DFT results

Q: What does harmonic transition-state theory on r2SCAN+rVV10//rev-vdW-DF2 give for the reaction Co(acac)3* → Co(CH3C(O)CHC(CH2)O)(acac)2* + H* on Si-terminated CoSi2(111) (acac: acetylacetonate) (remark: the same calculation in rev-vdW-DF2 missed its lab check on barriers)?
A: The log10 of the forward rate constant in s⁻¹ (200 °C) is 5.1, the log10 of the forward rate constant in s⁻¹ (300 °C) is 6.5, the log10 of the forward rate constant in s⁻¹ (400 °C) is 7.5, the log10 of the backward rate constant in s⁻¹ (300 °C, per site at unit coverages) is -3.6 and the log10 of the reaction probability per collision from the gas (300 °C) is -3.6.

Q: What does harmonic transition-state theory on r2SCAN+rVV10//rev-vdW-DF2 give for the reaction SiCl3F* → SiCl2F* + Cl* on Si-terminated tetragonal MoSi2(112) (remark: the same calculation in rev-vdW-DF2 missed its lab check on barriers)?
A: The log10 of the forward rate constant in s⁻¹ (200 °C) is 4.7, the log10 of the forward rate constant in s⁻¹ (300 °C) is 6.0, the log10 of the forward rate constant in s⁻¹ (400 °C) is 6.9, the log10 of the backward rate constant in s⁻¹ (300 °C, per site at unit coverages) is -6.4 and the log10 of the reaction probability per collision from the gas (300 °C) is -6.9.

Task: estimate the harmonic transition-state theory on r2SCAN+rVV10//rev-vdW-DF2 result for the H-transfer step from adsorbed SiH3OH to the Mo(111) surface, SiH3OH* → SiH2OH* + H* (remark: the same calculation in rev-vdW-DF2 missed its lab check on barriers; it probably has a faster way to split).
Answer: log10 of the forward rate constant in s⁻¹ (200 °C) 12.8, log10 of the forward rate constant in s⁻¹ (300 °C) 12.8, log10 of the forward rate constant in s⁻¹ (400 °C) 12.9, log10 of the backward rate constant in s⁻¹ (300 °C, per site at unit coverages) -1.8 and log10 of the reaction probability per collision from the gas (300 °C) 0.0

Task: estimate the harmonic transition-state theory on r2SCAN+rVV10//rev-vdW-DF2 result for *CH3Cl → *CH3 + *Cl on the Al/Ni-terminated NiAl(110) facet (remark: the same calculation in rev-vdW-DF2 missed its lab check on barriers).
Answer: log10 of the forward rate constant in s⁻¹ (200 °C) 7.0, log10 of the forward rate constant in s⁻¹ (300 °C) 8.1, log10 of the forward rate constant in s⁻¹ (400 °C) 9.0, log10 of the backward rate constant in s⁻¹ (300 °C, per site at unit coverages) -0.8 and log10 of the reaction probability per collision from the gas (300 °C) -3.6

Q: What does harmonic transition-state theory on rev-vdW-DF2 give for the reaction Ir(EtCp)(CO)2* → Ir(cyclo[C(CHCH3)CHCHCHCH])(CO)2* + H* on Ir(111) (remark: this method missed its lab check on barriers)?
A: The log10 of the forward rate constant in s⁻¹ (200 °C) is 8.7, the log10 of the forward rate constant in s⁻¹ (300 °C) is 9.5, the log10 of the forward rate constant in s⁻¹ (400 °C) is 10.0, the log10 of the backward rate constant in s⁻¹ (300 °C, per site at unit coverages) is 3.3 and the log10 of the reaction probability per collision from the gas (300 °C) is 0.0.

Task: estimate the harmonic transition-state theory on r2SCAN+rVV10//rev-vdW-DF2 result for *CHOH → *HCO + *H on the Ni/Si-terminated NiSi(111) facet (remark: the same calculation in rev-vdW-DF2 missed its lab check on barriers).
Answer: log10 of the forward rate constant in s⁻¹ (200 °C) 9.0, log10 of the forward rate constant in s⁻¹ (300 °C) 9.7, log10 of the forward rate constant in s⁻¹ (400 °C) 10.2 and log10 of the backward rate constant in s⁻¹ (300 °C, per site at unit coverages) -2.3

Task: estimate the harmonic transition-state theory on r2SCAN+rVV10//rev-vdW-DF2 result for the CH2NH* fragmentation step giving CH2* + NH* on an Ru(10-11) slab (remark: the same calculation in rev-vdW-DF2 missed its lab check on barriers).
Answer: log10 of the forward rate constant in s⁻¹ (200 °C) 0.4, log10 of the forward rate constant in s⁻¹ (300 °C) 2.7, log10 of the forward rate constant in s⁻¹ (400 °C) 4.4, log10 of the backward rate constant in s⁻¹ (300 °C, per site at unit coverages) -6.0 and log10 of the reaction probability per collision from the gas (300 °C) 0.0

Task: estimate the harmonic transition-state theory on rev-vdW-DF2 result for SiN(CH3)2(ads) + H(ads) → HN(CH3)2(ads) + Si(ads) on Si-terminated TaSi2(10-12) (remark: this method missed its lab check on barriers; the saddle is only one stage's, and another may be higher; DFT didn't follow the whole path).
Answer: log10 of the forward rate constant in s⁻¹ (200 °C, per site at unit coverages) -1.8, log10 of the forward rate constant in s⁻¹ (300 °C, per site at unit coverages) 0.9, log10 of the forward rate constant in s⁻¹ (400 °C, per site at unit coverages) 2.7 and log10 of the backward rate constant in s⁻¹ (300 °C, per site at unit coverages) 4.8

Q: What does harmonic transition-state theory on rev-vdW-DF2 give for the reaction CH2CH* → CH2* + CH* on Si-terminated MnP-type RhSi(011) (axes b < a < c) (remark: this method missed its lab check on barriers)?
A: The log10 of the forward rate constant in s⁻¹ (200 °C) is -4.4, the log10 of the forward rate constant in s⁻¹ (300 °C) is -1.6, the log10 of the forward rate constant in s⁻¹ (400 °C) is 0.3 and the log10 of the backward rate constant in s⁻¹ (300 °C, per site at unit coverages) is 6.8.

Task: estimate the harmonic transition-state theory on optB88-vdW//rev-vdW-DF2 result for *AlFI → *AlI + *F on the Al/Ir-terminated IrAl(110) facet (remark: the same calculation in rev-vdW-DF2 missed its lab check on barriers).
Answer: log10 of the forward rate constant in s⁻¹ (200 °C) 1.5, log10 of the forward rate constant in s⁻¹ (300 °C) 3.3, log10 of the forward rate constant in s⁻¹ (400 °C) 4.7 and log10 of the backward rate constant in s⁻¹ (300 °C, per site at unit coverages) 10.3

Q: What does harmonic transition-state theory on r2SCAN+rVV10//rev-vdW-DF2 give for the reaction CH3C(C)(CH2)NH2* → CH3C(C)NH2* + CH2* on Co(0001) (remark: the same calculation in rev-vdW-DF2 missed its lab check on barriers)?
A: The log10 of the forward rate constant in s⁻¹ (200 °C) is 8.9, the log10 of the forward rate constant in s⁻¹ (300 °C) is 9.7, the log10 of the forward rate constant in s⁻¹ (400 °C) is 10.2 and the log10 of the backward rate constant in s⁻¹ (300 °C, per site at unit coverages) is 7.9.

Q: What does harmonic transition-state theory on r2SCAN+rVV10//rev-vdW-DF2 give for the reaction C2H5* → CH3CH* + H* on Cu(111) (remark: the same calculation in rev-vdW-DF2 missed its lab check on barriers)?
A: The log10 of the forward rate constant in s⁻¹ (200 °C) is 2.6, the log10 of the forward rate constant in s⁻¹ (300 °C) is 4.4, the log10 of the forward rate constant in s⁻¹ (400 °C) is 5.6 and the log10 of the backward rate constant in s⁻¹ (300 °C, per site at unit coverages) is 8.3.

Q: What does harmonic transition-state theory on r2SCAN+rVV10//rev-vdW-DF2 give for the reaction cyclo[C(CH2CH3)CH2CH2CH2CH2]* → cyclo[C(CH2CH3)CH2CH2CH2CH]* + H* on Al-terminated RuAl(100) (remark: the same calculation in rev-vdW-DF2 missed its lab check on barriers)?
A: The log10 of the forward rate constant in s⁻¹ (200 °C) is 1.8, the log10 of the forward rate constant in s⁻¹ (300 °C) is 3.9, the log10 of the forward rate constant in s⁻¹ (400 °C) is 5.3 and the log10 of the backward rate constant in s⁻¹ (300 °C, per site at unit coverages) is 6.8.

Task: estimate the harmonic transition-state theory on RPBE//rev-vdW-DF2 result for the H-transfer step from adsorbed CH3CH2C to the Ni(111) surface, CH3CH2C* → CH3CHC* + H*.
Answer: log10 of the forward rate constant in s⁻¹ (200 °C) 3.2, log10 of the forward rate constant in s⁻¹ (300 °C) 4.9, log10 of the forward rate constant in s⁻¹ (400 °C) 6.1 and log10 of the backward rate constant in s⁻¹ (300 °C, per site at unit coverages) 6.9

Q: What does harmonic transition-state theory on optB88-vdW//rev-vdW-DF2 give for decomposition of adsorbed CH3NH to adsorbed CH3 and adsorbed NH on Si/Ti-terminated Ti5Si3(0001) (remark: the same calculation in rev-vdW-DF2 missed its lab check on barriers; the program warned about an electronic state)?
A: The log10 of the forward rate constant in s⁻¹ (200 °C) is 5.4, the log10 of the forward rate constant in s⁻¹ (300 °C) is 6.8, the log10 of the forward rate constant in s⁻¹ (400 °C) is 7.8 and the log10 of the backward rate constant in s⁻¹ (300 °C, per site at unit coverages) is -11.2.

Q: What does harmonic transition-state theory on RPBE//rev-vdW-DF2 give for decomposition of adsorbed SiH2CH2CHCH2 to adsorbed CH2CHCH2 and adsorbed SiH2 on Co/Si-terminated CoSi(100)?
A: The log10 of the forward rate constant in s⁻¹ (200 °C) is 1.3, the log10 of the forward rate constant in s⁻¹ (300 °C) is 3.2, the log10 of the forward rate constant in s⁻¹ (400 °C) is 4.6 and the log10 of the backward rate constant in s⁻¹ (300 °C, per site at unit coverages) is 5.7.

Task: estimate the harmonic transition-state theory on rev-vdW-DF2 result for the reaction RhCp(CO)2* → Rh(cyclo[CCHCHCHCH])(CO)2* + H* on Rh(211) (remark: this method missed its lab check on barriers; a bond is so stretched that an adsorbate may be little more than its pieces; the barrier may be too low, as DFT didn't follow the whole path; it probably has a faster way to split).
Answer: log10 of the forward rate constant in s⁻¹ (200 °C) 8.5, log10 of the forward rate constant in s⁻¹ (300 °C) 9.3 and log10 of the forward rate constant in s⁻¹ (400 °C) 9.9

Task: estimate the harmonic transition-state theory on rev-vdW-DF2 result for the reaction MoF3* → MoF2* + F* on Mo/N-terminated β-Mo2N(001) (remark: this method missed its lab check on barriers).
Answer: log10 of the forward rate constant in s⁻¹ (200 °C) 7.5, log10 of the forward rate constant in s⁻¹ (300 °C) 8.4, log10 of the forward rate constant in s⁻¹ (400 °C) 9.1 and log10 of the backward rate constant in s⁻¹ (300 °C, per site at unit coverages) 8.3

Q: What does harmonic transition-state theory on optB88-vdW//rev-vdW-DF2 give for the reaction Cu(hfac)(vtms)* → Cu(CF3C(O)CC(CF3)O)(vtms)* + H* on Al-terminated θ-CuAl2(001) (hfac: hexafluoroacetylacetonate, vtms: vinyltrimethylsilane, SiC5H12) (remark: the same calculation in rev-vdW-DF2 missed its lab check on barriers; it probably has a faster way to split)?
A: The log10 of the forward rate constant in s⁻¹ (200 °C) is -3.1, the log10 of the forward rate constant in s⁻¹ (300 °C) is -0.3, the log10 of the forward rate constant in s⁻¹ (400 °C) is 1.7, the log10 of the backward rate constant in s⁻¹ (300 °C, per site at unit coverages) is 0.9 and the log10 of the reaction probability per collision from the gas (300 °C) is 0.0.

Task: estimate the harmonic transition-state theory on r2SCAN+rVV10//rev-vdW-DF2 result for dissociation of adsorbed CH3NCH into CH2NCH* and H* on Si-terminated NiSi2(111) (remark: the same calculation in rev-vdW-DF2 missed its lab check on barriers).
Answer: log10 of the forward rate constant in s⁻¹ (200 °C) 2.0, log10 of the forward rate constant in s⁻¹ (300 °C) 3.8 and log10 of the forward rate constant in s⁻¹ (400 °C) 5.1

Task: estimate the harmonic transition-state theory on r2SCAN+rVV10//rev-vdW-DF2 result for *WO2(CH3)Cl + *H → *WO2Cl + *CH4 on W(110) (remark: the same calculation in rev-vdW-DF2 missed its lab check on barriers; the saddle is only one stage's, and another may be higher; DFT didn't follow the whole path).
Answer: log10 of the forward rate constant in s⁻¹ (200 °C, per site at unit coverages) -1.7, log10 of the forward rate constant in s⁻¹ (300 °C, per site at unit coverages) 0.8, log10 of the forward rate constant in s⁻¹ (400 °C, per site at unit coverages) 2.6 and log10 of the backward rate constant in s⁻¹ (300 °C, per site at unit coverages) 2.8

Q: What does harmonic transition-state theory on optB88-vdW//rev-vdW-DF2 give for SiClF2* dissociation to SiF2* + Cl* on Si-terminated IrSi(011) (cell axes ordered b < a < c) (remark: the same calculation in rev-vdW-DF2 missed its lab check on barriers)?
A: The log10 of the forward rate constant in s⁻¹ (200 °C) is 12.1, the log10 of the forward rate constant in s⁻¹ (300 °C) is 12.2, the log10 of the forward rate constant in s⁻¹ (400 °C) is 12.3 and the log10 of the backward rate constant in s⁻¹ (300 °C, per site at unit coverages) is 7.6.

Task: estimate the harmonic transition-state theory on RPBE//rev-vdW-DF2 result for the reaction Ta(CH3O)2(NH)* + H* → Ta(CH3O)(NH)* + CH3OH* on N-terminated ε-TaN(10-11) (remark: the saddle is only one stage's, and another may be higher; DFT didn't follow the whole path).
Answer: log10 of the forward rate constant in s⁻¹ (200 °C, per site at unit coverages) -16.3, log10 of the forward rate constant in s⁻¹ (300 °C, per site at unit coverages) -11.0, log10 of the forward rate constant in s⁻¹ (400 °C, per site at unit coverages) -7.2 and log10 of the backward rate constant in s⁻¹ (300 °C, per site at unit coverages) 2.4

Q: What does harmonic transition-state theory on r2SCAN+rVV10//rev-vdW-DF2 give for the dissociation of adsorbed Al(CH3)2ClI into adsorbed Al(CH3)ClI and CH3 on the Al-terminated Al3Ti(110) surface (remark: the same calculation in rev-vdW-DF2 missed its lab check on barriers; further bonds break past the saddle)?
A: The log10 of the forward rate constant in s⁻¹ (200 °C) is 1.1, the log10 of the forward rate constant in s⁻¹ (300 °C) is 3.3, the log10 of the forward rate constant in s⁻¹ (400 °C) is 4.8 and the log10 of the backward rate constant in s⁻¹ (300 °C, per site at unit coverages) is -0.6.

Task: estimate the harmonic transition-state theory on r2SCAN+rVV10//rev-vdW-DF2 result for the reaction SiI3CH3* → CH3* + SiI3* on Si-terminated C54-TiSi2(111) (remark: the same calculation in rev-vdW-DF2 missed its lab check on barriers; only an estimate, as no saddle converged).
Answer: log10 of the forward rate constant in s⁻¹ (200 °C) -1.8, log10 of the forward rate constant in s⁻¹ (300 °C) 0.9, log10 of the forward rate constant in s⁻¹ (400 °C) 2.8, log10 of the backward rate constant in s⁻¹ (300 °C, per site at unit coverages) -3.1 and log10 of the reaction probability per collision from the gas (300 °C) -11.0

Task: estimate the harmonic transition-state theory on rev-vdW-DF2 result for *CH3C(CH3)O → *CH3CCH3 + *O on the N/Ti-terminated TiN(100) facet (remark: this method missed its lab check on barriers).
Answer: log10 of the forward rate constant in s⁻¹ (200 °C) 5.2, log10 of the forward rate constant in s⁻¹ (300 °C) 6.7, log10 of the forward rate constant in s⁻¹ (400 °C) 7.7, log10 of the backward rate constant in s⁻¹ (300 °C, per site at unit coverages) 10.8 and log10 of the reaction probability per collision from the gas (300 °C) -3.7

Q: What does harmonic transition-state theory on RPBE//rev-vdW-DF2 give for the reaction CHNH* → HCN* + H* on Al-terminated γ-TiAl(110)?
A: The log10 of the forward rate constant in s⁻¹ (200 °C) is 9.3, the log10 of the forward rate constant in s⁻¹ (300 °C) is 10.0, the log10 of the forward rate constant in s⁻¹ (400 °C) is 10.5 and the log10 of the backward rate constant in s⁻¹ (300 °C, per site at unit coverages) is 2.5.